DFT results

[r2SCAN+rVV10] CaMgZnAs₂ in P3m1: density = 4.28 g/cm³, energy above competing phases = -1 meV/atom, cohesive energy = 3.34 eV/atom
[r2SCAN] Sc₄MgAg₃ in Pmmm: density = 5.32 g/cm³, energy above competing phases = 10 meV/atom, cohesive energy = 3.51 eV/atom, states at Fermi level = 0.79 per eV per atom
[r2SCAN+U] Cu₃MgO₄ in P4₂/m: density = 5.74 g/cm³, energy above competing phases = 95 meV/atom
[r2SCAN] ScTiRu2 in Fm-3m: density = 8.03 g/cm³, energy above competing phases = 23 meV/atom, cohesive energy = 6.03 eV/atom, states at Fermi level = 0.50 per eV per atom
[r2SCAN] Sc₄CS₂ in Cmmm: density = 3.29 g/cm³, energy above competing phases = 40 meV/atom, states at Fermi level = 0.45 per eV per atom
[r2SCAN+D4] CdS₂O₃·2H₂O in P2₁/c: density = 3.15 g/cm³, energy above competing phases = 40 meV/atom
[r2SCAN+rVV10] AgIn₃Sb₂Te₂ in P-4m2: density = 5.79 g/cm³, energy above competing phases = 12 meV/atom, cohesive energy = 2.97 eV/atom
[r2SCAN+U] NiV₃O₈ in P1: density = 4.12 g/cm³, energy above competing phases = 51 meV/atom